Simulation summary

r2SCAN0 gives BiMg<sub>15</sub>Si<sub>8</sub>O<sub>32</sub> (space group R-3m) a theoretical band gap of 2.91 eV.
HSE06 gives LaN (space group I4mm) a theoretical band gap of 0.84 eV.
HSE06 predicts that Sr<sub>4</sub>Hf<sub>3</sub>O<sub>10</sub> (space group I4/mmm) has a theoretical band gap of 5.30 eV.
r2SCAN predicts that Mg<sub>2</sub>Zn (space group Cmcm) has a theoretical band gap of 0.00 eV.